DFT results

Task: estimate the r²SCAN+rVV10 result for In₈AlGaAs₁₀ in No. 8 (remark: doubtful: it includes the strain energy of another functional's geometry).
Answer: mixing energy relative to In₄AlAs₅ and In₄GaAs₅ in the Imm2 structure 0.197 meV atom⁻¹